Task: estimate the DFT-r2SCAN result for GaGeBi2 (Fm-3m) (remark: doubtful).
Answer: density of electronic states g(E) within roughly 0.2 eV on either side of the Fermi level 0.594 states/eV per atom and Fermi velocity averaged over the Fermi surface 10.05 10⁵ m/s

Task: estimate the DFT-PBEsol result for the Pt-Co-Pd-Ni compound PtCo2PdNi4 (Pmmm) (uniaxial [100] strain of -0.5%).
Answer: density of electronic states g(E) within roughly 0.2 eV on either side of the Fermi level 1.442 states/eV per atom, degree of spin polarisation around E_F -75.90 %, maximum spin magnetic moment on a single atom 1.783 μB, energy relative to the unstrained structure 0.154 meV atom⁻¹ and axial stress under uniaxial loading (tensile positive) -0.838 GPa

Task: estimate the DFT-r2SCAN result for La3Co2Zn2 (C2/m).
Answer: density of electronic states g(E) within roughly 0.2 eV on either side of the Fermi level 0.731 states/eV per atom

Task: estimate the DFT (LDA) result for Sr2CuO2Cl2 (strontium copper oxychloride) (I4/mmm) (+3% [110] uniaxial strain, lateral dimensions fixed).
Answer: density of electronic states g(E) within roughly 0.2 eV on either side of the Fermi level 0.142 states/eV per atom, energy relative to the unstrained structure 8.823 meV atom⁻¹ and axial stress under uniaxial loading (tensile positive) 5.573 GPa